Calculated properties

We ran GGA-PBEsol on the band of the O-H stretch of hydrogen-bonded OH bonded to Ge (the higher in wavenumber of 2 such; one mode per cell) at the reacting site after the step Ge-O-H* + Hf(NMe2)4 → Ge-O-Hf(NMe2)3* + HNMe2 (earlier: GeCl4 binds at O-H and loses Cl as HCl, then H2O replaces the grafted group's Cl with OH, releasing HCl (three times)) on OH-terminated α-cristobalite SiO2(101) with 4.9 single Si-OH groups per nm² (1.6 nm² surface cell) (remark: such values missed their lab check in r2SCAN+rVV10; the product may have lower forms) and found that its vibrational frequency in the harmonic approximation is 3088 cm^-1.